DFT results

WC-type MoN by LDA → average DOS within approximately ±0.4 eV of the Fermi level 0.526 states/eV per atom